compound	space group	case	method	E_f (5 nm NP, from slabs relaxed by MLIP, not DFT) [eV atom⁻¹]
Mn6Sn2B	P-62m	-	r²SCAN, with faces that a learned potential relaxed and DFT didn't	0.123
SnO2	Pbca	-	r²SCAN, with faces that a learned potential relaxed and DFT didn't	-1.642
Ga3CrO6	P2_1/m	-	r²SCAN+U, with faces that a learned potential relaxed and DFT didn't	-2.116
Mg20Sb13	P-1	-	r²SCAN+rVV10, with faces that a learned potential relaxed and DFT didn't	-0.272
In9Se8	P-6m2	-	r²SCAN+rVV10, with faces that a learned potential relaxed and DFT didn't	-0.464
CsLiNi12Sb2O18	C2/m	-	r²SCAN+U, with faces that a learned potential relaxed and DFT didn't	-1.304
Nb4N5	I4/m	-	r²SCAN, with faces that a learned potential relaxed and DFT didn't	-1.051
trippkeite (CuAs2O4)	-	-	r²SCAN+U, with faces that a learned potential relaxed and DFT didn't	-1.173
HfTa2Bi	P4/nmm	-	r²SCAN+rVV10, with faces that a learned potential relaxed and DFT didn't	0.128
NaSc4N3	R-3m	-	r²SCAN, with faces that a learned potential relaxed and DFT didn't	-1.433
NaBa3BiO6	R-3c	-	PBEsol, with faces that a learned potential relaxed and DFT didn't	-2.028
Ta4AgSe2	I4/mmm	-	r²SCAN+rVV10, with faces that a learned potential relaxed and DFT didn't	-0.152
Ga33O47	Pm	face: (2 1 0)	r²SCAN, with faces that a learned potential relaxed and DFT didn't	-1.916
NaHg2AlO4	P2/c	-	r²SCAN, with faces that a learned potential relaxed and DFT didn't	-1.470
Ba3Ni2PtO9	P63/mmc	face: (2 1 6)	r²SCAN+U, with faces that a learned potential relaxed and DFT didn't	-1.729
CaNi4O8	R-3m	face: (0 0 1)	r²SCAN+U+rVV10, with faces that a learned potential relaxed and DFT didn't	-1.129
La5Ni3Ga2Si3IF	R3m	-	r²SCAN+rVV10, with faces that a learned potential relaxed and DFT didn't	-1.021
La2Co2Si2I	I4/mmm	-	r²SCAN, with faces that a learned potential relaxed and DFT didn't	-0.740
KHf12B16Bi7	P3m1	-	r²SCAN+rVV10, with faces that a learned potential relaxed and DFT didn't	-0.649
MoB6O12	R-3	-	r²SCAN, with faces that a learned potential relaxed and DFT didn't	-2.320
SrPdO3	Pbca	-	r²SCAN+rVV10, with faces that a learned potential relaxed and DFT didn't	-1.575
Ba2YBiO6	R-3	-	PBEsol, with faces that a learned potential relaxed and DFT didn't	-2.360
NdCoSi	P4/nmm	-	r²SCAN+rVV10, with faces that a learned potential relaxed and DFT didn't	-0.455
RbSc15O4	P-6m2	-	PBEsol, with faces that a learned potential relaxed and DFT didn't	-1.049
RbCuTe	P4/nmm	-	r²SCAN+rVV10, with faces that a learned potential relaxed and DFT didn't	-0.537
La2Cu3O6	Cmmm	-	r²SCAN+U+rVV10, with faces that a learned potential relaxed and DFT didn't	-1.963
minium (Pb3O4)	-	face: (0 0 1)	r²SCAN, with faces that a learned potential relaxed and DFT didn't	-1.082
BaMgGa2	I4_1/amd	face: (0 0 1)	r²SCAN+rVV10, with faces that a learned potential relaxed and DFT didn't	-0.088
Sc3Ni8Si4	Fm-3m	-	r²SCAN, with faces that a learned potential relaxed and DFT didn't	-0.515
Hf4Zr5	P6_3/mmc	-	PBEsol, with faces that a learned potential relaxed and DFT didn't	0.342
In2Ti4O9	P-1	-	r²SCAN+rVV10, with faces that a learned potential relaxed and DFT didn't	-2.772
Hf7Se12S2	P-3	-	r²SCAN+rVV10, with faces that a learned potential relaxed and DFT didn't	-1.440